According to r2SCAN+D3(BJ)-ATM, neutral antisite Ag on the Te sublattice (next to 1 Ag and 3 Pt) in Pt3Ag3Te8 in R-3m, rhombohedral (simulation box of 28 atoms) has a density of states within about 0.4 eV of the Fermi energy of 0.522 states/eV per atom.
According to PBEsol+DMFT, La2RuRh3Si2P2 in C2, monoclinic has a maximum long-time d-shell magnetic moment in the paramagnetic phase of 0.103 μB, a largest instantaneous d-shell magnetic moment of 1.453 μB and a m*/m_band of 1.090.
According to LDA, Cu2GeS2Se in Imm2, orthorhombic has a computed energy band gap of 0.00 eV.
According to rMS-RPBEl, the (110) Li2MgIn surface in Fm-3m, cubic (t_film = 14.1 Å) has a work function φ of 3.67 eV.
According to HSE06, Zr2Co2Sn in P4/mbm, tetragonal has a density of states within about 0.2 eV of the Fermi energy of 0.299 states/eV per atom.
According to SevenNet-0 (machine-learned potential), TaAg4 in I4/m, tetragonal has a formation energy per atom of 0.32 eV per atom.
According to PET-OMAD-S (machine-learned potential), Ta3W3C2N4 in P3m1 has a second-order elastic constant C44 of 204.2 GPa and a Poisson's ratio (Voigt–Reuss–Hill average) of 0.249.
According to SOGGA, CuSi2P3 in Cm, monoclinic has a bulk modulus K of 108 GPa.
At the PBEsol+DMFT level, a neutral interstitial Li atom in RbCrSe2 in R-3m, rhombohedral (simulation box of 28 atoms) shows a maximum long-time d-shell magnetic moment in the paramagnetic phase of 3.504 μB and a largest instantaneous d-shell magnetic moment of 3.670 μB.
According to vdW-DF2, As incorporated on the N sublattice in NiCN2 in Cmcm, orthorhombic (1 out of 16) (remark: doubtful: it includes the strain energy of another functional's geometry) has a ΔE_sub of 2.82 eV.
At the r2SCAN+D4 level, a neutral Al vacancy in ordered Ga0.75Al0.25Se0.5S0.5 in P3m1, trigonal (simulation box of 32 atoms) (remark: doubtful) shows a cell spin magnetic moment of 1 μB.
At the LDA level, a film, in (010) orientation, of Ca2MnO4 (thickness: approx. 14 Å, indexing: ordered cell) shows a valence band maximum below the vacuum level of 4.41 eV.
According to r²SCAN, the (010) surface of IrNi5 in Amm2 (3.8 Å film) has a ⟨dNN⟩ of 2.345 Å, a z_max − z_min of the slab's atomic positions of 2.583 Å and a separation of the closest pair of atoms of 2.250 Å.
According to r2SCAN+rVV10, Fe substituting for Mo (site 3 of 3) in TaMo3Se8 in Pm (1 in 6) has a ΔE_sub of 1.93 eV.
According to rVV10, a sheet of HfSn2S3Se3 in R3 (1 layer) has an electron effective mass m* of 0.36 mₑ.
According to HSE06, the (11-20) TaCrAlC surface in P-6m2, hexagonal (t_film = 6.0 Å) (remark: doubtful: it includes the strain energy of another functional's geometry) has a surface energy σ of 2.56 J/m^2.
At the PBEsol level, a neutral Ag vacancy in AgAu3Sn in C2/c (30-atom cell) shows a mean radial displacement of the defect's first coordination shell (positive outward) of -0.048 Å and a largest atomic shift in the host crystal of 0.141 Å.
At the WC level, Bi substituting for Sr (5-fold site) in Sr3Sn2O7 in Cmcm (1 in 6) (remark: doubtful: it includes the strain energy of another functional's geometry) shows a ΔE_sub of 5.78 eV.
According to HSE06, a neutral Sn vacancy in Sr6Sn2O in P21/c, monoclinic (36-atom cell, chemical potentials of the pure elements) (remark: doubtful: it includes the strain energy of another functional's geometry) has a formation energy of 3.84 eV.
According to rSCAN, the (10-10) surface of Cd6S2Se3Te in P31m (19.3 Å film) (remark: doubtful: it includes the strain energy of another functional's geometry) has a surface energy σ of 0.35 J/m^2.
According to HSE06, ordered Mg0.375Zn0.625S0.625Se0.375 in P3m1, trigonal has a computed width of the largest electronic gap close to EF of 2.650 eV and a computed HOMO-LUMO energy gap ΔEHL of 2.650 eV.
At the HSE06 level, a neutral Ga vacancy in LiGaI4 in I-4, tetragonal (simulation box of 48 atoms) shows a computed HOMO-LUMO energy gap ΔEHL of 1.269 eV, a cell spin magnetic moment of 1 μB and a maximum local spin moment of 0.335 μB.
According to r²SCAN, Fe2Pd8Ag in C2/m, monoclinic has a net spin moment of 0.82 Bohr magnetons per atom.
At the HSE06 level, the (110) CoAu5 surface in P4/mmm, tetragonal (t_film = 8.1 Å) shows a work function φ of 4.88 eV.